- MgZnSe2 [P-4m2], Ti in an interstitial position, atomically ordered alloy: r2SCAN+rVV10 with HSE06 band edges (remark: a lower state may be missing; less sure for a partly filled d or f shell; an unsure finite-size correction; a charge may not be stable; the host's gap may be too narrow) trap level Et − Ev (3+/2+) 0.40 eV, trap depth Ec − Et (3+/2+) 2.54 eV
- gaseous ZnEt2(NHMe2), name: (dimethylamine)diethylzinc: G0W0@ωB97X-D3(BJ)//ωB97X-D3(BJ) binding energy of the occupied level numbered 1 from the HOMO, degenerate sets counted once 8.1 eV
- beta-Ga2O3, defect pair of a Ca-for-Ga substitution and a Hf-for-Ga substitution, charge +1, spin 1/2, on the Ga site with 6 O at a mean 2.00 Å and the Ga site with 6 O at a mean 2.00 Å, about C1 symmetry, nucleus: O with 2 Ga at 1.91 to 2.07 Å and 1 Ca at 2.29 Å, with the most spin: r2SCAN on HSE06 geometries (remark: in a test radical the isotropic part was over 25% off the all-electron value) ¹⁷O isotropic hyperfine coupling constant -90.8 MHz, electron–nuclear dipolar coupling constant T for ¹⁷O (A∥ = A_iso + 2T) -106 MHz
- clean monoclinic HfO2(001) surface, F atom (in ClF; bonded to Cl) of reacted ClF3 (split into ClF (on O) and 2 × F (on Hf)), coverage 0.95 × 10¹⁴ cm⁻²: HSE06 ΔSCF on r2SCAN+rVV10 geometries (remark: not checked against measurements; the surface is metastable, as it has a lower form; other products may be lower; less sure, as electrons probably drifted into a level that the hole pulls down) core-level F 1s binding-energy shift relative to F bonded to Cl in gaseous ClF3, a mean over 3 such atoms -3.23 eV
- alpha-quartz SiO2 [P3221], defect pair of an Al-for-Si substitution and a Ga-for-Si substitution, charge -1, spin 1/2, about C1 symmetry, nucleus: Si with 4 O at 1.58 to 1.62 Å, 3.4 Å from the atom with the most spin: PBEsol on HSE06 geometries (remark: the isotropic part lacks core polarization) ²⁹Si a_iso 2.17 MHz, anisotropic ²⁹Si hyperfine constant b (A∥ = a + 2b) -0.35 MHz
- hydroxylated wurtzite ZnO(0001) surface with 5.6 OH per nm² in bridge sites, O atom (in HO2; bonded to O, and to 2 Zn of the surface) of the adsorbed product of the step OH* + H2O2 → OOH* + H2O, coverage 0.92 × 10¹⁴ cm⁻²: r2SCAN ΔSCF on r2SCAN+rVV10 geometries (remark: the slab has an unscreened polarization field; the slab's own field lowers the top's lines by roughly 0.2 eV against the substrate's; the product may have lower forms; less sure, as electrons probably drifted into a level that the hole pulls down) BE(O 1s) relative to E_vac of the surface prior to adsorption (single-line experimental calibration) 534.71 eV, O 1s core-level shift with respect to the substrate line 1.43 eV
- F_O-doped Zn2SnO4 (P4122) at 6.25% site fraction, 3.1×10²¹ F/cm³, periodic array of neutral dopants, site beside 3 Zn and 1 Sn, at the undoped r2SCAN lattice, site symmetry 1, no SOC: HSE06 on r2SCAN geometries (remark: not checked against measurements; another form is close in energy, and other methods may prefer it) penetration of the Fermi level into the conduction band of the impurity-free host with as many electrons in a uniform positive background 2.056 eV
- elementary step HCHO* → HCO* + H* on CO-covered Rh(111) with 9.9 preadsorbed CO per nm², in-plane cell area 1.01 nm²: harmonic transition-state theory on rev-vdW-DF2 (remark: this method missed its lab check on clean surfaces' barriers; the barrier may be too high, as the path starts above the reactants' lowest state) decadic logarithm of the forward rate coefficient in s⁻¹ at 200 °C 7.7, decadic logarithm of the forward rate coefficient in s⁻¹ at 300 °C 8.5, decadic logarithm of the forward rate coefficient in s⁻¹ at 400 °C 9.0, log10 of the backward rate constant in site⁻¹ s⁻¹ at 300 °C and unit coverages 6.1
- amorphous In-Ga-O with In:Ga = 2:1, O atom (bonded to 2 In and 1 Ga; 2.75 Å from the defect) at an O vacancy holding one H (charge +1; as H on metal; the missing O was bonded to 2 In and 1 Ga; nearest metals In at 1.9 Å, Ga at 2.0 Å, In at 2.5 Å, In at 3.4 Å and In at 3.4 Å): LAK on r2SCAN geometries (remark: such values missed their lab check; a learned potential made the glass) nuclear quadrupole coupling constant C_Q of ¹⁷O 3.92 MHz
- hydroxylated α-Al2O3(0001) (15.3 bridging OH/nm²), gain peak (mostly the antisymmetric C-H stretch of CH2 bonded to two C) in the infrared difference spectrum (after less before, reacting groups only, field normal to the surface, 20 cm-1 line width) of the step O-H* + Si(nPr)Cl3 → O-Si(nPr)Cl2* + HCl, in-plane cell area of 1.4 nm²: r2SCAN+rVV10 (remark: such values missed their lab check in r2SCAN+rVV10; the product may have lower forms) ω_harm 3085 cm-1
- Si(001)–Al2O3 interface, O atom (bonded to 3 Al at 1.82 to 2.15 Å; 4.8 Å from the defect's centre; 6.5 Å into the amorphous Al2O3 from the interface) at an O vacancy (charge 0; 3.8 Å into the amorphous Al2O3 from the interface) in a stack: PBEsol ΔSCF on HSE06 geometries (remark: atoms' shifts narrowly missed their lab check; one small model of the interface; includes a wider rearrangement of the stack; not converged with the cell's size) O 1s core-level shift relative to the same atom in the defect-free structure 1.11 eV, O 1s chemical shift due to initial-state effects, relative to the same atom in the defect-free system 1.32 eV
- amorphous ZrSiO4, one H2 molecule: rev-vdW-DF2 on r2SCAN+rVV10 geometries (remark: not checked against measurements; a learned potential made the glass) gas permeation barrier, taken as the maximum insertion energy along the easiest path through the glass with respect to the free gas (median of 5 supercells) 0.96 eV, overall diffusion barrier along the optimal minimum-energy path (MEP) through the glass, referenced to the lowest-energy site (5-cell median) 1.09 eV